First-principles data

BeZn3Se4 in Pm (+1.6% biaxial strain in the (010) plane) was studied in GGA-PBEsol, where its cell volume per atom equals 21 Å^3/atom. Within RPA@r²SCAN, LiNi2IO6 in R3 is found to have a ΔHf of -1.0 eV per atom. rhombohedral Cs₄BeBi₂ in No. 166 was studied in r²SCAN, where its ΔHf equals -0.4 eV per atom. 2H-molybdenum ditelluride (-2% biaxial strain in the (0001) plane) was studied in PBEsol on HSE06 bands with spin–orbit coupling, where its isotropically averaged hole mobility (T = 300 K) equals 173.5 cm² V⁻¹ s⁻¹, its mean mobility of holes parallel to the strained plane at 300 K equals 203.7 cm² V⁻¹ s⁻¹ and its hole mobility perpendicular to the strained plane at 300 K equals 113.1 cm² V⁻¹ s⁻¹. trigonal InGeS₃ in No. 162 was studied in r²SCAN+rVV10, where its CBM effective mass equals 0.20 m_0. Within MACE-MPA-0 (machine-learned potential), tetragonal TaAu in No. 129 (4 + 4 superlattice) is found to have a ΔHf of -0.1 eV per atom. Within HSE, rhombohedral Mg₂Zn₃Al in No. 166 (+0.8% biaxial strain in the (0001) plane) is found to have a calculated VBM–CBM gap of 0.0 eV. Within HSE, hexagonal InSnSb in No. 186 (+1.2% uniaxial strain along [0001]) is found to have a cell volume per atom of 30 Å^3/atom. Within r²SCAN, tetragonal TiV₂Ir in No. 131 is found to have an electrical resistivity at 300 K of 29 μΩ cm. Within r²SCAN, tetragonal AuInSb in No. 129 is found to have a ΔHf of -0.1 eV per atom. trigonal BaZn₂N₂ in No. 164 was studied in PET-OMAD-S (machine-learned potential), where its cell volume per atom equals 14 Å^3/atom. monoclinic SrZn₂AlSi in No. 5 was studied in r²SCAN, where its cell volume per atom equals 20 Å^3/atom.